Simulation summary

ordered Sb₂S₁.₅Se₁.₅ (space group #6); DFT (LDA); hole effective mass (harmonic mean over directions): 1.056 mₑ
CdPb₃O₄ (space group #99); PBE+D3; hole effective mass (harmonic mean over directions): 0.933 mₑ
ZnSiO₃ (space group #155), [112̄0] axis strained uniaxially by +4.5%; DFT-PBE; hole effective mass (harmonic mean over directions): 1.231 mₑ
NaY2FeO6 (space group R-3), +1.5% uniaxial strain along [0001]; PBEsol+U (remark: doubtful); hole effective mass (harmonic mean over directions): 3.438 mₑ
SnTiN2Cl2 (space group Pmm2); WC (remark: doubtful); hole effective mass (harmonic mean over directions): 0.577 mₑ
LiSbO₂ (space group #156), at 1 gigapascals; DFT (LDA) (remark: doubtful); hole effective mass (harmonic mean over directions): 0.124 mₑ
Cu₂InGaO₄ (space group #164); DFT-r2SCAN (remark: doubtful); hole effective mass (harmonic mean over directions): 3.073 mₑ
wurtzite ZnSe (space group #186); WC; hole effective mass (harmonic mean over directions): 0.232 mₑ [lab value: ZnSe (zincblende, F-43m): hole mass = 0.6 m_e (300 K)]
Ta₂O₅ (space group #25), (001) plane strained biaxially by -1%; DFT-r2SCAN; hole effective mass (harmonic mean over directions): 1.845 mₑ; E_strained − E_unstrained: 3.290 meV/atom; average in-plane stress (σxx + σyy)/2 (tensile > 0): -3.937 GPa
SnGeSi₄N₈ (space group #6); DFT-PBEsol; hole effective mass (harmonic mean over directions): 1.307 mₑ
PbSiC2 (space group P3m1); DFT-PBEsol; hole effective mass (harmonic mean over directions): 0.318 mₑ
YAlO₃ (space group #74), (001) plane strained biaxially by +2%; DFT (LDA) (remark: doubtful); hole effective mass (harmonic mean over directions): 1.094 mₑ